Computed values

formula & system & theory & remark & result \\
\hline
gas-phase reaction SnMe3I → SnMe3 + I & - & a collision-limit estimate on ωB97M(2)//PBE0-D3(BJ) & not checked against measurements & log₁₀ of the upper-bound high-pressure-limit rate coefficient in s⁻¹ at 200 °C -16.5; log₁₀ of the upper-bound high-pressure-limit rate coefficient in s⁻¹ at 300 °C -10.8; log₁₀ of the upper-bound high-pressure-limit rate coefficient in s⁻¹ at 400 °C -6.7 \\
a free-standing (100) film of 6 cation layers cut from monoclinic (P21/c) ZrO2 & at +3% biaxial strain, bare & r2SCAN+rVV10 & this method missed its lab check & percentage change from bulk in the separation of cation layers 1 and 2 (labelled from the surface inwards, mean of upper and lower faces) -2.3 %; percentage change from bulk in the separation of cation layers 2 and 3 (labelled from the surface inwards, mean of upper and lower faces) 0.2 %; percentage change from bulk in the separation of cation layers 3 and 4 (labelled from the surface inwards, mean of upper and lower faces) -0.2 % \\